{"compound": "tetragonal In4GeS3", "space_group": "I4/mmm", "method": "PBEsol", "remark": "without LO-TO splitting", "highest phonon wavenumber at q = 0 (without LO–TO splitting) [cm-1]": 211}
{"compound": "Mn2Pt3Cu", "space_group": "P4/mmm", "method": "LDA", "net spin moment [μB per atom]": 0.00}
{"compound": "rhombohedral Mg2AlIn3O8", "space_group": "R-3m", "method": "PBEsol", "total (electronic + ionic) dielectric constant": 9.8}
{"compound": "Ta3W2Mo", "space_group": "P4/mmm", "method": "HSE03", "theoretical bandgap [eV]": 0.00}
{"compound": "rhombohedral In2Ga2Al3As7", "space_group": "R3m", "method": "PET-MAD-S 1.6 (machine-learned potential)", "C44 [GPa]": 30.45, "isotropic Poisson ratio (VRH)": 0.268, "calculated Vickers hardness (empirical relation) [GPa]": 5.210, "longitudinal acoustic velocity (polycrystalline average) [km s⁻¹]": 4.798, "transverse acoustic velocity vT in polycrystalline form [km s⁻¹]": 2.700, "elastic Debye temperature θD [K]": 308.3}
{"compound": "monoclinic FePO", "space_group": "P21/c", "method": "PBEsol", "lowest zone-center optical phonon frequency (negative if imaginary) [cm-1]": -42.12}
{"compound": "BaSrPH", "space_group": "P63mc", "method": "TASK", "remark": "doubtful", "hole effective mass (harmonic mean over directions) [mₑ]": 1.632}
{"compound": "orthorhombic ordered Cd0.2Hg0.8Se", "space_group": "Imm2", "method": "PET-OMat-S (machine-learned potential)", "remark": "without LO-TO splitting", "highest phonon wavenumber at q = 0 (without LO–TO splitting) [cm-1]": 168}